Simulation summary

r²SCAN predicts that the neutral point defect V_Ge (9-fold site) in orthorhombic Ge3Y5 in Fmmm (supercell of 32 atoms) has an electronic DOS in a window of about ±0.4 eV centered on the Fermi energy of 0.939 states/eV per atom.